Q: What does r2SCAN+rVV10//rev-vdW-DF2 give for the CO<sub>2</sub> adsorbate on Mo(321) (remark: the same calculation in rev-vdW-DF2 missed its lab check on binding energies)?
A: The ΔG of adsorption at 200 °C and a pressure of 10 Pa, harmonic adsorbate model is -1.17 eV, the ΔG of adsorption at 300 °C and a pressure of 10 Pa, harmonic adsorbate model is -0.93 eV and the ΔG of adsorption at 400 °C and a pressure of 10 Pa, harmonic adsorbate model is -0.68 eV.

Q: What does r2SCAN+rVV10//rev-vdW-DF2 give for AlH2Cp adsorbed on Al/Sc-terminated Al3Sc(111) (remark: the same calculation in rev-vdW-DF2 missed its lab check on binding energies; some starts fell apart, so it may be short-lived)?
A: The ΔG of adsorption at 200 °C and a pressure of 10 Pa, harmonic adsorbate model is -0.54 eV, the ΔG of adsorption at 300 °C and a pressure of 10 Pa, harmonic adsorbate model is -0.26 eV and the ΔG of adsorption at 400 °C and a pressure of 10 Pa, harmonic adsorbate model is 0.01 eV.

Q: What does optB88-vdW//rev-vdW-DF2 give for SiCl<sub>2</sub>F<sub>2</sub> on the silicon-terminated PtSi(011) surface, Miller index referred to axes b < a < c (remark: the same calculation in rev-vdW-DF2 missed its lab check on binding energies)?
A: The ΔG of adsorption at 200 °C and a pressure of 10 Pa, harmonic adsorbate model is 0.77 eV, the ΔG of adsorption at 300 °C and a pressure of 10 Pa, harmonic adsorbate model is 1.00 eV and the ΔG of adsorption at 400 °C and a pressure of 10 Pa, harmonic adsorbate model is 1.24 eV.

Task: estimate the optB88-vdW//rev-vdW-DF2 result for CH<sub>3</sub>CHCHC(CH<sub>3</sub>)O on Co/Si-terminated CoSi(100) (remark: the same calculation in rev-vdW-DF2 missed its lab check on binding energies).
Answer: ΔG of adsorption at 200 °C and a pressure of 10 Pa, harmonic adsorbate model -0.71 eV, ΔG of adsorption at 300 °C and a pressure of 10 Pa, harmonic adsorbate model -0.40 eV and ΔG of adsorption at 400 °C and a pressure of 10 Pa, harmonic adsorbate model -0.10 eV